Calculated properties

rankinite (tricalcium disilicate), Ga at the Si position (Ga_Si); the study of a defect (r²SCAN, along one configuration coordinate); width of the defect's emission band at half its height, at 300 K: 0.72 eV; defect's Huang-Rhys factor: 24.1
Zn2GaPN4 (space group I-4), P on N's site; the study of a defect (r²SCAN, along one configuration coordinate); width of the defect's emission band at half its height, at 300 K: 0.42 eV; defect's Huang-Rhys factor: 5.1
MgGeP2 (space group I-42d), Fe on Ge's site; the study of a defect (r²SCAN, along one configuration coordinate); width of the defect's emission band at half its height, at 300 K: 0.23 eV; defect's Huang-Rhys factor: 5.1
MgAs2 (space group I4122), Fe at the As position (Fe_As); the study of a defect (r²SCAN, along one configuration coordinate); width of the defect's emission band at half its height, at 300 K: 0.33 eV; defect's Huang-Rhys factor: 19.1
Ag2CdSiTeS3 (space group Cm), Ge at the Te position (Ge_Te); the study of a defect (r²SCAN, along one configuration coordinate); width of the defect's emission band at half its height, at 300 K: 0.32 eV; defect's Huang-Rhys factor: 12.9
wurtzite aluminum nitride (space group P63mc), Be at the Al position (Be_Al); the study of a defect (r²SCAN, along one configuration coordinate); width of the defect's emission band at half its height, at 300 K: 0.69 eV; defect's Huang-Rhys factor: 17.6
beta-silicon nitride, Ge at the N position (Ge_N); the study of a defect (r²SCAN, along one configuration coordinate); width of the defect's emission band at half its height, at 300 K: 0.62 eV; defect's Huang-Rhys factor: 8.7
Ag2CdSiS4 (space group Pmn21), Cu on Ag's site; the study of a defect (r²SCAN, along one configuration coordinate); width of the defect's emission band at half its height, at 300 K: 0.27 eV; defect's Huang-Rhys factor: 5.7
Mg4TeSe2S (space group P-4m2), Cu at the Mg position (Cu_Mg); the study of a defect (r²SCAN+rVV10, along one configuration coordinate); width of the defect's emission band at half its height, at 300 K: 0.28 eV; defect's Huang-Rhys factor: 6.7
stannite CuZn2InS4 (space group I-42m), Zn antisite on the In site (Zn_In); the study of a defect (r²SCAN, along one configuration coordinate); width of the defect's emission band at half its height, at 300 K: 0.18 eV
Cu2ZnGeTeS3 (space group Cm), Ru at the Cu position (Ru_Cu); the study of a defect (r²SCAN, along one configuration coordinate); width of the defect's emission band at half its height, at 300 K: 0.24 eV; defect's Huang-Rhys factor: 8.5
zincite (zinc oxide), Ge at the O position (Ge_O); the study of a defect (r²SCAN, along one configuration coordinate); width of the defect's emission band at half its height, at 300 K: 0.73 eV